| Formula | Method | ρ_calc [g/cm3] | Average nearest-neighbor distance [Å] | Lattice constant a [Å] | c [Å] | Mean C-site bond distance (CN = 6) [Å] | experimental value |
|---|---|---|---|---|---|---|---|
| WC-type tantalum carbide | PBEsol | 14.13 | 2.258 | 3.025 | 2.862 | 2.258 | TaC (Fm-3m): density = 14.3 g/cm³ (298 K) |